First-principles data

At the PET-OMAD-S (machine-learned potential) level, Mg4HfZr3Cu3AgIn4 (space group R3m) shows a shear modulus (VRH average) of 27.05 GPa, an E_VRH of 73.50 GPa, a maximum zone-centre vibrational frequency of the computational cell of 258.6 1/cm, an alloy formation enthalpy from the P-43m parent compounds Mg4Hf4Cu3AgIn4 and Mg4Zr4Cu3AgIn4 of -1.315 meV/atom, an isotropic Poisson ratio (VRH) of 0.358 and a polycrystalline longitudinal sound velocity of 4.128 km/s.
According to PET-OMat-S+D3(BJ) (machine-learned potential), Hf4TeS3H4Br4 (space group R3m, No. 160) has a shear modulus (VRH average) of 20.86 GPa, an E_VRH of 53.84 GPa, an elastic stiffness coefficient c11 of 165.6 GPa, an elastic stiffness coefficient c12 of 42.67 GPa, an elastic stiffness coefficient c13 of 7.99 GPa and an elastic stiffness coefficient c33 of 39.13 GPa.
At the SevenNet-0 (machine-learned potential) level, CaGaBSnO6 (space group R3) shows a shear modulus (VRH average) of 41.46 GPa, an E_VRH of 108.8 GPa, a maximum zone-centre vibrational frequency of the computational cell of 1070 1/cm, an isotropic Poisson ratio (VRH) of 0.312, a polycrystalline longitudinal sound velocity of 5.838 km/s and a transverse wave speed c_T in a polycrystalline solid of 3.054 km/s.
At the PET-OMat-S (machine-learned potential) level, Sr3Au6Zn3AlGa2 (space group F222, No. 22) shows a shear modulus (VRH average) of 12.90 GPa, an E_VRH of 36.21 GPa, a maximum zone-centre vibrational frequency of the computational cell of 228.8 1/cm, an alloy formation enthalpy from the I-4m2 parent compounds SrAu2ZnGa and SrAu2ZnAl of -1.463 meV/atom, an isotropic Poisson ratio (VRH) of 0.403 and a polycrystalline longitudinal sound velocity of 2.970 km/s.
At the PET-OMAD-S (machine-learned potential) level, Pb3ZnSTe2Se (space group Pm, No. 6) shows a shear modulus (VRH average) of 12.83 GPa, an E_VRH of 33.57 GPa, a maximum zone-centre vibrational frequency of the computational cell of 215.8 1/cm, an alloy formation enthalpy from the Amm2 parent compounds Pb3ZnSTe3 and Pb3ZnSSe3 of 12.43 meV/atom, an isotropic Poisson ratio (VRH) of 0.308 and a polycrystalline longitudinal sound velocity of 2.511 km/s.
According to MACE-MPA-0 (machine-learned potential), Ca2MnBiO6 (space group C2/m, No. 12) (remark: not the ground state) has a shear modulus (VRH average) of 53.53 GPa, an E_VRH of 138.6 GPa, an isotropic Poisson ratio (VRH) of 0.294, a polycrystalline longitudinal sound velocity of 5.739 km/s, a transverse wave speed c_T in a polycrystalline solid of 3.097 km/s and a Debye characteristic temperature from elastic data of 436.7 K.
According to MACE-MPA-0 (machine-learned potential), Y3AgCu2 (space group P4/mmm, No. 123) has a shear modulus (VRH average) of 33.02 GPa, an E_VRH of 85.25 GPa, an elastic stiffness coefficient c11 of 106.7 GPa, an elastic stiffness coefficient c12 of 48.83 GPa, an elastic stiffness coefficient c13 of 49.69 GPa and an elastic stiffness coefficient c33 of 101.5 GPa.
According to HSE, Al2Si2S3O3 (space group P1, No. 1) has a shear modulus (VRH average) of 60.09 GPa, an E_VRH of 151.5 GPa, an isotropic Poisson ratio (VRH) of 0.261, a polycrystalline longitudinal sound velocity of 7.945 km/s, a transverse wave speed c_T in a polycrystalline solid of 4.518 km/s and a Debye characteristic temperature from elastic data of 615.4 K.